formula  symmetry  method  result
tetragonal MoGeSi  I4mm  PBEsol  resistivity times mean free path, ρλ (mean over directions) 54.19 10⁻¹⁶ Ω m²; resistivity times mean free path, ρλ (in the basal plane) 61.24 10⁻¹⁶ Ω m²; resistivity times mean free path, ρλ (along c) 44.05 10⁻¹⁶ Ω m²; Poisson's ratio (Hill average) 0.170; longitudinal speed of sound in a polycrystal 7.384 km/s; transverse speed of sound in a polycrystal 4.658 km/s
orthorhombic InGa2BAs4  Pmm2  r²SCAN  density 5.427 g/cm³; mean distance to the nearest neighbour 2.372 Å; lattice constant a 3.889 Å; lattice constant b 3.889 Å; lattice constant c 11.43 Å; mean distance from the B site to its 4 nearest neighbours 2.238 Å